Calculated properties

- Cu at the Σ7 (321)[-111] symmetric tilt grain boundary in fcc Al, one solute atom per 1.19 nm²: r2SCAN (remark: this method missed its lab check) minimum segregation energy over all sites, relative to a substitutional site in bulk Al (negative if bound) -0.45 eV